DFT results

formula & symmetry & theory & cell volume per atom [Å3/atom] \\
\hline
Ce2GdRu2 & C2/c & DFT (r2SCAN) & 23 \\
strontium zinc oxysulfide & Pca2$_1$ & DFT (r2SCAN) & 20 \\
NaGa$_2$PaI$_8$ & P2/m & r2SCAN+rVV10 & 41 \\
strontium dithionate & R3 & r2SCAN+rVV10 & 18 \\
VCr2Pd9 & P4/mmm & DFT (r2SCAN) & 15 \\
Sc$_3$Cu$_4$Ga$_4$ & Immm & DFT (r2SCAN) & 16 \\
TiVMn$_2$ & P4/mmm & DFT (r2SCAN) & 13 \\
Hf4ZnC2S & P-6m2 & DFT (r2SCAN) & 16 \\